Simulation summary

- Al6P5As [P3m1]: GGA-PBEsol (remark: without LO-TO splitting) highest zone-center phonon frequency 472 cm⁻¹
- ClBr [P21/c]: HSE06+D3 (remark: without LO-TO splitting) highest zone-center phonon frequency 435 cm⁻¹
- Gd2Si2O7 [#12], -0.75% (100) biaxial strain: mTASK computed band gap 6.74 eV
- Al4FeMn3 [#123], +3% (110) biaxial strain: SevenNet-0 (machine-learned potential) volume 12.9 Å³ per atom
- PdNi2Sn4 [R-3m], at 4 GPa: GGA-PBEsol density of states within about 0.2 eV of the Fermi level 0.328 states/eV per atom
- VLaNaO4 [#129]: TASK (remark: not the ground state) computed band gap 0.00 eV
- Cu2GeSTe2 [Cm]: r2SCAN+D3(BJ)-ATM volume 23.4 Å³ per atom
- BaLaNaS3 [Cmcm]: HSE06 volume 27.4 Å³ per atom
- ScInW2O8 [P-3m1]: GGA-PBEsol mean electron effective mass 1.17 electron masses
- Al2Mg2Ca [#139]: RPA@r2SCAN formation energy -0.13 eV per atom
- V2Zr4CN5 [#156]: GGA-PBEsol bulk modulus 266 GPa
- PtBe5 [#216], +1.12% shear, axes [001] and [110]: r²SCAN lowest optical phonon at the zone centre (negative if imaginary) 279.2 cm⁻¹
- GaInMnTe4 [#82]: TASK (remark: not the ground state) hole mass (harmonic mean over directions) 0.263 m_e, largest spin moment on one atom 4.481 μB
- SnY2Se4 [#12]: GGA-PBEsol (remark: without LO-TO splitting) highest zone-center phonon frequency 207 cm⁻¹
- FeLiI4 [#82]: PET-OMat-S (machine-learned potential) (remark: not the ground state) bulk modulus 3 GPa
- CaLaPdZn2 [Imm2], -1.2% biaxial strain in the (100) plane: MGGAC computed band gap 0.00 eV